DFT results

According to PBE+D3(BJ), a 2D sheet of InGaS$_{2}$ (bilayer, parallel stacking, S over Ga) (remark: doubtful) has an ionization potential of 5.7 eV.

At the HSEsol level, a 2D sheet of PbI$_{2}$ (plumbous iodide) (untwisted bilayer, I over a subsurface I site of the other layer) shows an ionization potential of 6.9 eV.

At the r²SCAN+D3(BJ) level, a 2D sheet of Al$_{2}$SeS (two monolayers stacked with a 180° twist, selenium above sulfur) shows an ionization potential of 6.1 eV.

According to r2SCAN, a 2D sheet of MoTe$_{2}$ (molybdenum(IV) telluride) (two monolayers stacked with a 180° twist, tellurium above molybdenum) has an ionization potential of 5.0 eV.